Calculated properties

monoclinic barium calcium nickel fluoride (BaCaNiF7) (P21/c, no. 14)
functional: r²SCAN+U
field gradient Vzz (Ba): 8.64 ×10²¹ V/m²
field gradient's asymmetry (Ba): 0.48
quadrupole coupling size (Ba): 49.3 MHz
highest NQR line (Ba): 25.6 MHz
field gradient Vzz (Ca): 2.97 ×10²¹ V/m²
field gradient's asymmetry (Ca): 0.25

Cs6US6 (R-3)
functional: r²SCAN+rVV10
volume: 34.1 Å³/atom

orthorhombic RuSSe (Pmn21, no. 31)
functional: DFT (r2SCAN)
bulk over shear modulus: 1.52
longitudinal sound speed: 6.45 km/s
transverse sound speed: 3.82 km/s
mean sound speed: 4.23 km/s
Debye temperature: 491 K
minimum lattice thermal conductivity: 1.2 W/(m K)

triclinic calcium bismuth oxide (Ca2Bi10O17) (P1, no. 1)
functional: r²SCAN+rVV10
energy above hull: 38 meV/atom
cohesive energy: 4.29 eV/atom
density: 8.38 g/cm³
formation energy with spin-orbit coupling: -1.450 eV/atom

orthorhombic titanium platinum silicide (TiPtSi) (Pnma, no. 62)
functional: DFT (r2SCAN)
interband ε2 (0.5 eV): 38
interband ε2 (0.75 eV): 28
interband ε2 (1 eV): 35
interband ε2 (1.25 eV): 36
interband ε2 (1.5 eV): 36
interband ε2 (2 eV): 22

Mg3Ir4Ge4 (Immm), 193Ir Mössbauer spectrum
functional: DFT (r2SCAN)
mean isomer shift against Ir metal: 0.17 mm/s

BaCrSbO6 (P312)
functional: r²SCAN+U
Curie Weiss temperature: -2.9 K

trigonal potassium lanthanum molybdenum oxide (KLaMo2O8) (P-3m1, no. 164)
functional: DFT (r2SCAN)
distance to the next valence band: 0.00 eV

BeO (Pm-3n)
functional: r²SCAN shifted to the HSE06 gap
onset of direct absorption at 10 per μm: 9.24 eV
direct absorption at 589 nm: 0.00 per μm
efficiency of an ideal solar cell 0.5 μm thick by direct absorption: 0.0 %

tetragonal silver platinum fluoride (Ag2PtF6) (P42/mnm, no. 136)
functional: hybrid DFT (HSE06)
calculated least direct gap: 3.44 eV
calculated band gap with spin-orbit coupling: 3.35 eV
calculated least direct gap with spin-orbit coupling: 3.45 eV

La8Zn2Ga (C2/m)
functional: DFT (r2SCAN)
permittivity at 633 nm (ε1): -12
permittivity at 633 nm (ε2): 26

Fr2Mn3Cl8 (C2/m)
functional: r²SCAN+U+rVV10
nearest neighbours (Mn–Cl): 2.51 Å
nearest neighbours (Fr–Cl): 3.40 Å

monoclinic GeO5PuSr (C2/c, no. 15)
functional: hybrid DFT (HSE06)
calculated least direct gap: 3.16 eV

triclinic C22H26CdN8O6 (P-1, no. 2)
functional: r²SCAN+rVV10
elastic constant (C44): 8.1 GPa
elastic constant (C55): 10.0 GPa
elastic constant (C66): 3.7 GPa
elastic constant (C14): -4.0 GPa
elastic constant (C15): 1.0 GPa
elastic constant (C16): -1.4 GPa

tetragonal intermetallic Mg3TaIr4 (P4/mmm, no. 123)
functional: DFT (r2SCAN)
nearest neighbours (Mg–Ir): 2.68 Å
nearest neighbours (Ta–Ir): 2.68 Å

tetragonal intermetallic CaLa4Ga5 (P4/mmm, no. 123)
functional: DFT (r2SCAN)
colour CIELAB (L*): 84
colour CIELAB (a*): -3
colour CIELAB (b*): 1
colour CIELAB (C*): 3